DFT results

| Crystal | System | Method | Result |
|---|---|---|---|
| rock-salt PbS | W replacing Pb | r2SCAN+rVV10 | tungsten Bader net charge at a total defect charge of +4 1.93 e; tungsten Bader net charge at a total defect charge of +3 1.81 e; tungsten Bader net charge at a total defect charge of +2 1.68 e |
| luzonite Ga₃AlAs₄ | W replacing Ga, ordered alloy | r2SCAN | tungsten Bader net charge at a total defect charge of +1 1.01 e; tungsten Bader net charge at a total defect charge of -1 0.74 e |